Simulation summary

Q: What does DFT (PBEsol) give for Y2S (No. 129) (using the Sc2S cell parameters)?
A: The density of states N(E) averaged over approximately E_F ± 0.2 eV is 0.825 states/eV per atom, the direction-averaged Drude plasma frequency is 3.555 eV, the ω_p (basal plane) is 3.825 eV, the Drude plasma energy ħω_p along the c axis is 2.941 eV, the orientation-averaged ρλ product is 14.09 10⁻¹⁶ Ω m² and the product of resistivity and electron mean free path in the ab plane is 12.95 10⁻¹⁶ Ω m².

Task: estimate the DFT (PBEsol) result for MgCdInBi (No. 47) (ε = -2.4% along [001], all other strain components zero).
Answer: density of states N(E) averaged over approximately E_F ± 0.2 eV 0.413 states/eV per atom, mean carrier speed at the Fermi energy 9.417 10⁵ m/s, total energy per atom referenced to zero strain 3.298 meV per atom and stress along the uniaxial loading direction (positive for tension) -1.710 GPa

Q: What does DFT-LDA give for Pd5GeSi4 (P4/mmm) (remark: doubtful)?
A: The density of states N(E) averaged over approximately E_F ± 0.2 eV is 0.367 states/eV per atom.

Task: estimate the WC result for RhSn2 (I4/mcm).
Answer: density of states N(E) averaged over approximately E_F ± 0.2 eV 0.411 states/eV per atom

Task: estimate the DFT (PBEsol) result for MoAg8 (No. 139).
Answer: density of states N(E) averaged over approximately E_F ± 0.2 eV 0.600 states/eV per atom, spin polarization near E_F -12.55 %, Hill shear modulus 30.16 GPa, E_VRH 83.22 GPa, elastic tensor component C11 172.1 GPa and elastic tensor component C12 73.05 GPa

Task: estimate the DFT (r2SCAN) result for Pd2AuZn3 (No. 123).
Answer: density of states N(E) averaged over approximately E_F ± 0.2 eV 0.287 states/eV per atom

Q: What does DFT (PBEsol) give for Ta2AlCo5 (No. 21) (-1.2% strain applied along the [100] axis)?
A: The density of states N(E) averaged over approximately E_F ± 0.2 eV is 0.918 states/eV per atom, the spin polarization near E_F is -30.79 %, the largest local spin magnetic moment μ_spin is 0.775 Bohr magnetons, the total energy per atom referenced to zero strain is 1.649 meV per atom and the stress along the uniaxial loading direction (positive for tension) is -3.588 GPa.

Q: What does DFT (PBEsol) give for NbMo4Pt2Al (P-4m2)?
A: The density of states N(E) averaged over approximately E_F ± 0.2 eV is 0.822 states/eV per atom, the Hill shear modulus is 86.24 GPa, the E_VRH is 232.2 GPa, the elastic tensor component C11 is 453.4 GPa, the elastic tensor component C12 is 180.1 GPa and the elastic tensor component C13 is 145.1 GPa.